Crystal & System & Method & Remark & Result \\
\hline
Mo(110) clean surface & reaction NMe2* + H* → HNMe2 (ligand's removal by adsorbed hydrogen; following HNMe2 → NMe2* + H*), in-plane supercell area 1.12 nm² & r2SCAN+rVV10 & not checked against measurements & reaction energy (to the separated products) 2.31 eV; reaction energy (to the adsorbed products, before desorption) 0.86 eV; desorption energy of the gaseous product 1.44 eV \\
the reaction SiH4* + Cl* → SiH3* + HCl* on Rh(111) precovered with 4.0 Cl per nm² & 1.01 nm² cell & r2SCAN+rVV10//rev-vdW-DF2 & not checked against measurements; an adsorbed state may be short-lived; it may split as it lands; the slab's lower magnetic state isn't used & reaction energy (each species adsorbed separately) -1.01 eV \\
elementary step CH$_{3}$C(O)NCH* + O* → CH$_{3}$C(O)NC* + OH* on Ir(111) & - & optB88-vdW//rev-vdW-DF2 & not checked against measurements & reaction energy (each species adsorbed separately) -0.03 eV \\
H transfer from adsorbed CH$_{2}$CH to the Ni/Si-terminated NiSi(010) surface (unit cell with b < a < c) to give CH$_{2}$C* and H* & - & r2SCAN+rVV10//rev-vdW-DF2 & not checked against measurements & reaction energy (each species adsorbed separately) -0.11 eV \\